DFT results

compound & space group & system & theory & remark & result \\
\hline
monoclinic HfO$_2$ & P2$_1$/c, no. 14 & In$_{Hf}$–Nb$_{Hf}$ complex, charge +1, spin 1/2, about C1 symmetry, nucleus: O with 3 Hf at 2.04 to 2.19 Å, 2.71 Å from the atom with the most spin & PBEsol on HSE06 geometries & the sign means little, as η is near 1 & C$_Q$(¹⁷O) -1.48 MHz \\
cubic Y$_2$O$_3$ & - & N$_{O}$–V$_{O}$ complex, charge +2, spin 1/2, about C1 symmetry, nucleus: O with 4 Y at 2.24 to 2.34 Å, 3.23 Å from the atom with the most spin & r2SCAN on HSE06 geometries & - & C$_Q$(¹⁷O) -0.66 MHz; N↑ − N↓ in the atom's Voronoi cell 0.009 electrons \\
HfZrO$_4$ & Pc, no. 7 & Sc$_{Hf}$–Sc$_{Hf}$ complex, polar orthorhombic phase, Hf and Zr in alternate (001) planes, charge -1, spin 1/2, about C1 symmetry, nucleus: O with 2 Sc at 2.15 to 2.25 Å and 1 Zr at 2.25 Å, with the most spin & r2SCAN on HSE06 geometries & this charge is never the stable one & C$_Q$(¹⁷O) -12.8 MHz; N↑ − N↓ in the atom's Voronoi cell 0.753 electrons \\
β-Ga$_2$O$_3$ & - & Fe$_{Ga}$–Hf$_{Ga}$ complex, charge +1, spin 5/2, on the Ga site with 6 O at a mean 2.00 Å and the Ga site with 6 O at a mean 2.00 Å, about C1 symmetry, nucleus: O with 1 Ga at 1.85 Å, 1 Fe at 2.01 Å and 1 Hf at 2.01 Å, 2.01 Å from the atom with the most spin & r2SCAN on HSE06 geometries & - & C$_Q$(¹⁷O) -3.57 MHz; N↑ − N↓ in the atom's Voronoi cell 0.116 electrons \\
MgO & - & B$_{Mg}$–F$_{O}$ complex, charge +1, spin 1/2, about Cs symmetry, nucleus: O with 6 Mg at 2.10 to 2.12 Å, 3.0 Å from the atom with the most spin & r2SCAN on HSE06 geometries & - & C$_Q$(¹⁷O) 0.41 MHz; N↑ − N↓ in the atom's Voronoi cell 0.002 electrons \\
alpha-Al$_2$O$_3$ & - & Ag$_{Al}$ defect, charge -1, spin 1/2, about C1 symmetry, nucleus: O with 3 Al at 1.80 to 1.92 Å and 1 Ag at 2.27 Å, 2.27 Å from the atom with the most spin & r2SCAN on HSE06 geometries & - & C$_Q$(¹⁷O) 2.12 MHz; N↑ − N↓ in the atom's Voronoi cell 0.053 electrons \\
monoclinic ZrO$_2$ & P2$_1$/c, no. 14 & C$_{O}$–Ta$_{Zr}$ complex, charge 0, spin 1/2, on the O site with 4 Zr at a mean 2.21 Å, about C1 symmetry, nucleus: O with 3 Zr at 2.05 to 2.18 Å, 2.95 Å from the atom with the most spin & r2SCAN on HSE06 geometries & this charge is never the stable one & C$_Q$(¹⁷O) -0.53 MHz; N↑ − N↓ in the atom's Voronoi cell 0.025 electrons \\